| Formula | System | Theory | Remark | Result |
|---|---|---|---|---|
| SiH3-SiH3 as a silicon cluster model, Si-Si bond oxidized by HO2⁻(aq) | 1 further explicit water, etchant at 1 mol/L, multistep oxidation | ωB97M-V/SMD//B3LYP-D4 | this method missed its lab check; with so few waters the barrier may be far off | Gibbs energy barrier at 25 °C (largest rise from the reactants or any minimum reached first) 37.7 kJ/mol; log10 of the Eyring rate per bond in s⁻¹ (25 °C, 1 mol/L of etchant) 6.2; log10 of the second-order Eyring rate constant per bond in L mol⁻¹ s⁻¹ (25 °C, dilute limit) 6.2 |
| attack of the HO2⁻ anion on the Si-N bond of the silicon nitride model cluster SiH(OH)2-NHSiH3 in aqueous solution, cleaving it with the O-O bond of the anion preserved | 3 further explicit waters, etchant at 1 mol/L, associative path | ωB97M-V/C-PCM//B3LYP-D4 | this method missed its lab check; ωB97M-V's Si-N barriers are far below those from measured etch rates | Gibbs energy barrier at 25 °C (largest rise from the reactants or any minimum reached first) 39.6 kJ/mol; log10 of the Eyring rate per bond in s⁻¹ (25 °C, 1 mol/L of etchant) 5.8 |